formula & case & functional & remark & result \\
\hline
chain-C6 adsorbed on Ru(10-15) & chain-C6: a chain of bare carbon atoms & rev-vdW-DF2 & - & net Bader charge on the adsorbate -1.85 e; work function change on adsorption (one adsorbate per 1.35 nm²) 0.11 eV; highest harmonic wavenumber of the adsorbate 1459 cm-1 \\
Mo(PF) adsorbed on the Mo (110) facet & - & rev-vdW-DF2 & some starts fell apart, so it may be short-lived & net Bader charge on the adsorbate -0.65 e; work function change on adsorption (one adsorbate per 1.12 nm²) -0.07 eV; highest harmonic wavenumber of the adsorbate 688 cm-1 \\